Calculated properties

crystal & symmetry & theory & ⟨q_Bader⟩(Sc) [e] & ⟨q_Bader⟩(Ir) [e] & ⟨q_Bader⟩(Al) [e] \\
\hline
Al8Ir4Sc3 & Fm-3m & r2SCAN & 1.55 & -4.71 & 1.77 \\